{"formula": "Li₂NbVSe₄(112̄0) surface", "sg": "P6̄m2, hexagonal", "case": "film 8.6 angstroms in thickness", "xc": "HSE06", "remark": "doubtful", "net magnetic moment [μB/atom]": 0.05}
{"formula": "Y₈InSn₅", "sg": "I4̄, tetragonal", "case": "neutral native Y interstitial, 28-atom host supercell, chemical potentials taken from the elemental phases", "xc": "PET-OMAD-S (machine-learned potential)", "formation energy [eV]": 2.15}
{"formula": "FePt₃(0001) surface", "sg": "P6₃/mmc, hexagonal", "case": "film 8.9 angstroms in thickness", "xc": "PBEsol", "work function [eV]": 5.48}
{"formula": "TaIr2Ga", "sg": "I4/mmm", "xc": "PET-MAD-S 1.6 (machine-learned potential)", "lowest optical phonon at the zone centre (negative if imaginary) [cm⁻¹]": 110.2}
{"formula": "Mg3Zn4O7", "sg": "C2/m", "case": "neutral Zn vacancy (site 1 of 2), 42-atom cell", "xc": "PBEsol", "remark": "doubtful: the moment doesn't fit the electron count, so bands are partly filled on this k-mesh", "calculated widest gap near the Fermi level [eV]": 2.365, "calculated gap between filled and empty levels [eV]": 0.000}
{"formula": "Pd₄NiPt₄", "sg": "I4/mmm, tetragonal", "xc": "HISS", "remark": "doubtful", "volume [Å³/atom]": 14.7}
{"formula": "CaMg₄La₅(110) surface", "sg": "P4/mmm, tetragonal", "case": "film 8.3 angstroms in thickness", "xc": "PBEsol", "surface energy [J/m2]": 0.83}
{"formula": "Y2C3N6", "sg": "C2/m", "case": "As substituting for C (site 2 of 2), 1 in 9", "xc": "r2SCAN", "net spin moment of the cell [μB]": 1, "largest spin moment on one atom [μB]": 0.271}